DFT results

## hexagonal BN, Fe in an interstitial position
DD-RSH-CAM results
remark: a lower state may be missing; this method missed its lab check
highest stable charge: 2 e
lowest stable charge: -1 e

## B-Ta2O5, Ga on the Ta site
DFT-HSE06 results
remark: a further charge may be stable
highest stable charge: 0.00 e
lowest stable charge: -2 e